{"formula": "MgSiO3 post-perovskite", "sg": "Cmcm", "xc": "HSE06 hybrid DFT", "calculated Eg^dir [eV]": 7.13, "experimental value": "MgSiO3 (enstatite, Pbca): band gap = 8.8 eV (300 K, normal-incidence specular reflectance)"}
{"formula": "Rb₂AlF₅", "sg": "P4/mmm, #123", "xc": "HSE06 hybrid DFT", "calculated Eg^dir [eV]": 8.37}
{"formula": "GdAuTe₂", "sg": "P-42₁m, #113", "xc": "HSE06 hybrid DFT", "calculated Eg^dir [eV]": 0.87}
{"formula": "CsLu₃Cu₂Te₆", "sg": "C2/m, #12", "xc": "HSE06 hybrid DFT", "calculated Eg^dir [eV]": 1.37, "calculated band gap with SOC [eV]": 0.85}
{"formula": "UH₂I₂", "sg": "P-3m1, #164", "xc": "r²SCAN+rVV10", "calculated Eg^dir [eV]": 0.84}
{"formula": "RbMgAuS₂", "sg": "Cmme, #67", "xc": "HSE06 hybrid DFT", "calculated Eg^dir [eV]": 3.08, "calculated band gap with SOC [eV]": 2.88}
{"formula": "Na2TiTeO6", "sg": "R3", "xc": "HSE06 hybrid DFT", "calculated Eg^dir [eV]": 4.51}
{"formula": "double perovskite La₂MgTiO₆", "xc": "HSE06 hybrid DFT", "calculated Eg^dir [eV]": 4.94, "calculated band gap with SOC [eV]": 4.92}